[r²SCAN+rVV10//rev-vdW-DF2] step in which adsorbed CH3C(O)2CHC(CH2)O and adsorbed O react to give adsorbed CH3C(O)2CHC(CH)O and adsorbed OH on Rh(100) (remark: not checked against measurements): reaction energy (each species adsorbed separately) = 0.33 eV
[r²SCAN+rVV10//rev-vdW-DF2] the reaction COOH* → CO* + OH* on Al-terminated Ni2Al3(10-11) (remark: not checked against measurements): reaction energy (each species adsorbed separately) = -1.16 eV